{"compound": "bilayer of BiTeCl (Te-Bi-Cl from the bottom) sliding from AbC AbC to AbC BcA stacking", "system": "stacking written from the bottom layer up, anion sites capitalized", "method": "DFT-LDA", "remark": "not checked against measurements", "unit-cell parameter frozen at the single-layer value [Å]": 4.183, "change in the electrostatic potential step (top vacuum minus bottom vacuum) [mV]": 81.0, "2D switchable OOP polarization (half the absolute change in dipole moment per area) [pC/m]": 0.358, "barrier to interlayer sliding from the AbC AbC stacking order [meV per unit cell]": 25.23, "area-normalized sliding barrier from AbC AbC stacking [meV/Å²]": 1.665, "sliding barrier relative to AbC BcA stacking [meV per unit cell]": 18.94}